Calculated properties

At the r2SCAN+rVV10 level, Cs2Bi4Se7 (space group P21/m) shows a compression modulus of 32 GPa. At the DFT (r2SCAN) level, Zr3Sc2Y3N8 (space group R-3m, rhombohedral) shows a compression modulus of 215 GPa. At the DFT (r2SCAN) level, ErY3Ti4Si2O18 (space group P21) shows a compression modulus of 155 GPa. According to r2SCAN+U+rVV10, Cu2VO3(PO4) (space group Cm) has a compression modulus of 103 GPa. At the DFT (r2SCAN) level, Mg2CaF6 (space group P-31m, trigonal) shows a compression modulus of 82 GPa. According to DFT (r2SCAN), Cu4ErP2 (space group P4_2/mnm, tetragonal) has a compression modulus of 136 GPa. According to r2SCAN+D4, GeNb2Te4 (space group P2_1/c, monoclinic) has a compression modulus of 36 GPa. At the r2SCAN+rVV10 level, InNaSe2 (space group R-3m, rhombohedral) shows a compression modulus of 46 GPa.